DFT results

Task: estimate the SCAN+rVV10 result for Sc3Pt2 (10-10) (P-3m1, trigonal) (3.9 Å film).
Answer: WF 3.6 eV

Task: estimate the PET-OMat-S (machine-learned potential) result for Al substituting for Ni (site 1 of 3) in CoNi7 (P-6m2) (1 in 21).
Answer: substitution energy E_sub -1.6 eV